LDA predicts that polar orthorhombic (Pca21) Hf0.5Zr0.5O2 with Ge on 18.8% of the cation sites (stress-free, one quasi-random Hf13Zr13Ge6O64 cell, single domain, axis 1 the long one and 3 along the polarization as counted from fluorite) (remark: not checked against measurements) has an elastic modulus C11 of 257 GPa, an elastic modulus C22 of 348 GPa, an elastic modulus C33 of 377 GPa, an elastic modulus C23 of 139 GPa, an elastic modulus C13 of 92 GPa and an elastic modulus C12 of 113 GPa.